Computed values

Within HSE06 hybrid DFT, In₂Ga₂PSbAs₂ (Pm) is found to have a conduction-band effective mass of 0.04 m_0. Within HISS, Sc₂SnSe₂S₂ (Cm) is found to have a conduction-band effective mass of 0.39 m_0. Within r²SCAN+SOC, Fr₂TlInI₆ (Fm-3m) is found to have a conduction-band effective mass of 0.26 m_0. Bi₂S₂Te (C2/m) was studied in rVV10 (remark: doubtful: it relaxed to a cell whose proportions differ from the given one's by over 8%), where its conduction-band effective mass equals 0.15 m_0. Within DFT (PBEsol), Rb4AuBr3 (Cmmm) (remark: doubtful) is found to have a conduction-band effective mass of 0.59 m_0. Within r²SCAN+rVV10+SOC, SnSeS4 (P2/m) (remark: doubtful) is found to have a conduction-band effective mass of 0.39 m_0. Pb₅S₄Se (I4/mmm) was studied in BEEF-vdW, where its conduction-band effective mass equals 0.18 m_0. Within DFT-LDA, CaCd2Zn2Se5 (R3m) is found to have a conduction-band effective mass of 0.08 m_0. Hf₂TiS₃Se₃ (P3m1) was studied in HLE16 (remark: doubtful), where its conduction-band effective mass equals 0.40 m_0. Within HSE06 hybrid DFT, Ga₅P₄Sb (R3m) is found to have a conduction-band effective mass of 0.17 m_0. Within r²SCAN+rVV10, CoGe2I6 (C2/m) is found to have a conduction-band effective mass of 4.65 m_0. Within rev-vdW-DF2, Al2SeS (Cm) (remark: doubtful) is found to have a conduction-band effective mass of 0.72 m_0. Li₄RaSb₂ (R-3m) was studied in LDA+SOC (remark: doubtful: the gap is so narrow that the bands may be inverted), where its conduction-band effective mass equals 0.33 m_0. BaSrBiTaO₆ (Cm) was studied in r²SCAN+D3(BJ), where its conduction-band effective mass equals 0.63 m_0. Sc₂InGa₃N₆ (Pm) was studied in r²SCAN+D3(BJ)-ATM, where its conduction-band effective mass equals 0.24 m_0. SrTiF₆ (strontium fluorotitanate) (R-3) was studied in DFT (PBEsol) (remark: doubtful), where its conduction-band effective mass equals 4.87 m_0. K₂TiBr₄Cl₂ (I4/mmm) was studied in mTASK (remark: doubtful), where its conduction-band effective mass equals 3.05 m_0. Within DFT (PBEsol), Lu₄N₂Te₂Se (C2/m) is found to have a conduction-band effective mass of 0.44 m_0. In₂CS (P-4m2) was studied in r2SCAN meta-GGA, where its conduction-band effective mass equals 0.07 m_0. Within r²SCAN+D3(BJ)-ATM, AlGa3O4 (C2) is found to have a conduction-band effective mass of 0.35 m_0. Li₄NCl (R-3m) (-0.5% isotropic strain within the (0001) plane) was studied in rev-vdW-DF2, where its conduction-band effective mass equals 0.40 m_0. Within r2SCAN meta-GGA, CsYMgSe₃ (Cmcm) (remark: doubtful) is found to have a conduction-band effective mass of 0.60 m_0. Within PBEsol+D3(BJ), CsRb₃AuICl₂ (Pm) (remark: doubtful) is found to have a conduction-band effective mass of 0.78 m_0. Within DFT (PBEsol), Mg₂GeO₄ (magnesium orthogermanate) (Imma) is found to have a conduction-band effective mass of 0.35 m_0. Within DFT (PBEsol), SrMg2SbBi (P3m1) is found to have a conduction-band effective mass of 0.29 m_0. CuAsO₄ (I-4) was studied in r2SCAN meta-GGA, where its conduction-band effective mass equals 3.12 m_0. Within DFT (PBEsol), Na2YAgI5Br (P1) (remark: doubtful) is found to have a conduction-band effective mass of 1.17 m_0. Within LMBJ, InGaAlAs₃ (Imm2) is found to have a conduction-band effective mass of 0.10 m_0. Ba3SrAsSe2I (Pm) was studied in r2SCAN meta-GGA, where its conduction-band effective mass equals 0.41 m_0. Within r2SCAN meta-GGA, KCdP (P-6m2) is found to have a conduction-band effective mass of 0.08 m_0. Rb₄HgP₂ (R-3m) was studied in HISS, where its conduction-band effective mass equals 0.30 m_0. Within HSE06 hybrid DFT, CGe₃Si₆ (Imm2) is found to have a conduction-band effective mass of 0.21 m_0.